Compound	System	Method	ε⊥^S (static, E ⊥ c)	Static dielectric constant along c at fixed strain
wurtzite Al0.67Sc0.33N with Zn on 18.8% of the cation sites and compensating vacancies on 6.25% of the N sites	stress-free, one quasi-random Al23Sc16Zn9N45 cell	PBEsol	10.24	15.73